First-principles data

Task: estimate the r2SCAN ΔSCF on r2SCAN+rVV10 geometries result for a C atom (in C12H31MoN4, which has no bond to the surface; bonded to 3 H and N; C-N 1.48 Å; one of 3 alike) of reacted Mo(NtBu)2(NMe2)2 (turned into C12H31MoN4 (with H from the slab, with no bond to the surface)) on Ru(0001), with a full layer of H in fcc hollows (coverage 0.63 per nm²) (remark: its lab check passed, but had no case like this; other products may be lower; a charge-transfer final state, so the main line may lie higher).
Answer: core-level C 1s binding energy (from the Fermi level, calibrated to one measured line) 286.57 eV

Task: estimate the PBEsol result for diffusion of the pair of substitutional Cl and a vacancy on Cu sites along the Σ5 (310)[001] symmetric tilt grain boundary in θ-CuAl2 (remark: not checked against measurements; a path might leave an antisite behind; a lower path may exist).
Answer: migration barrier (along [1-30]) 2.60 eV

Q: What does r2SCAN+rVV10 give for an N atom (in C4H12HfN2; bonded to 2 C and Hf) of the adsorbed product of the step Hf(NMe2)3* → Hf(NMe2)2* + NMe2* (earlier: Hf(NMe2)4 dissociates at its bond to NMe2) on bare, unpassivated (101) surface of the anatase polymorph of TiO₂ (adsorption density 0.86 nm⁻²) (remark: the product may have lower forms)?
A: The bond length N-C is 1.45 Å, the bond length N-Hf is 2.04 Å and the height above the adsorbate-free surface's top heavy atom is 3.0 Å.

Task: estimate the r2SCAN+rVV10 result for a free-standing (001) film of 6 cation layers cut from polar orthorhombic (Pca21) HfO2 (polar axis c, 1×2 cell, with 1 × (F⁻ added on the positive face and O replaced by F on the negative face) per 52 Å² cell) (remark: not checked against measurements).
Answer: change from the bulk in the spacing between cation layers 3 and 4 (counted from the polarization's positive face) 0.8 % and change from the bulk in the spacing between cation layers 4 and 5 (counted from the polarization's positive face) 1.9 %

Q: What does HSE06 on r2SCAN geometries give for an H atom (neighbours In at 1.81 Å (which has 4 O), In at 2.19 Å (5 O); nearest O at 2.65 and 2.65 Å) at an O vacancy holding one H (charge -1; as H on metal; the missing O was bonded to 3 In and 1 Ga; nearest metals In at 2.2 Å, In at 2.6 Å, Ga at 2.7 Å, In at 2.8 Å and In at 3.3 Å) in amorphous In-Ga-Zn-O (In:Ga:Zn = 5:1:6) (remark: such values missed their lab check, which had only other elements; a learned potential made the glass; it may ionize in a larger cell; metals trap two of the electrons, and in HSE06 such forms are almost never as stable as charge +1)?
A: The quadrupole coupling C_Q of ²H is 0.046 MHz and the field-gradient asymmetry η is 0.40.

Task: estimate the r2SCAN result for an O atom (bonded to 1 In, 1 Ga and 1 Zn; 2.53 Å from the defect) at an O vacancy holding one H (charge -1; as H on metal; the missing O was bonded to 1 In and 2 Ga; nearest metals Ga at 1.7 Å, Ga at 1.8 Å, In at 2.4 Å, Zn at 2.8 Å and Zn at 3.2 Å) in amorphous-phase InGaZnO₄ (remark: not checked against measurements; a learned potential made the glass; metals trap two of the electrons, and in HSE06 such forms are almost never as stable as charge +1; without the cell's charged background, about 0.2 eV higher per unit of positive charge; with the core hole its sign may differ).
Answer: initial-state O 1s binding-energy shift (relative to its element's mean in the defect-free film) -0.65 eV and initial-state O 1s binding-energy shift (relative to the same atom without the defect) 0.08 eV

Q: What does DD-r2SCAN give for Pd on Zr's site in monoclinic ZrO2 [P21/c] (net spin 1 μB at charge +1 and 0 μB at charge 0) (remark: the same atoms are lower as another defect)?
A: The mass-weighted displacement ΔQ between the charge states (+1/0) is 2.62 amu^½ Å and the largest displacement of an atom between the charge states (+1/0) is 0.18 Å.

Task: estimate the LC-ωPBE-D3(BJ)/SMD//B3LYP-D4 result for the aqueous cleavage of the Ge-Si bond of Ge(OH)2-Si on an edge of a ten-atom cage cut from silicon and capped with H, as on a (100) face, with Si elsewhere (a cluster model of SiGe) by OH⁻ (3 additional explicit water molecules, 1 M etchant, associative mechanism) (remark: this method missed its lab check; ωB97M-V's barriers for Ge and SiGe are far above those from measured etch rates).
Answer: Gibbs energy barrier at 25 °C (largest rise from the reactants or any minimum reached first) 83.1 kJ/mol and log10 of the Eyring rate per bond in s⁻¹ (25 °C, 1 mol/L of etchant) -1.8

Task: estimate the HSE06 result for vanadium (V, which isn't a vacancy) on Si's site next to interstitial H in 4H-SiC [P63mc] (on the quasi-cubic site of Si, net spin 1 μB at charge +1 and 2 μB at charge 0) (remark: such energies were too low in their lab check).
Answer: vertical emission energy if radiative (electron capture at charge +1) 1.37 eV, vertical photoionization energy (electron release from charge 0) 2.40 eV, vertical emission energy if radiative (hole capture at charge 0) 0.74 eV and vertical photoionization energy (hole release from charge +1) 1.77 eV

Q: What does DD-r2SCAN give for a magnesium–carbon defect pair (Mg_Si–C_O) in alpha-quartz SiO₂ (lowest formation energy configuration for each q) (remark: the spin is unsure; not checked against measurements)?
A: The relaxation volume (charge 0) is -5.4 Å³.

Task: estimate the RPBE result for Ti₂N [P4₂/mnm, #136] (anti-rutile-type structure, in tension along [001], other stresses relaxed) (remark: the same calculation in r2SCAN missed its lab check).
Answer: ideal tensile strength (first peak of the true stress) 36.4 GPa

Q: What does HSE06//r2SCAN+rVV10 give for the reaction HF(g) → HF(surface, split or whole) on initially adsorbate-free monoclinic WO₃(001) after uptake of 3.7 HF per nm² (1.08 nm^2 surface supercell) (remark: not checked against measurements)?
A: The mean reaction energy (from zero up to this coverage) is -0.62 eV and the mean reaction energy (from 2.8 per nm² up to this coverage) is -0.70 eV.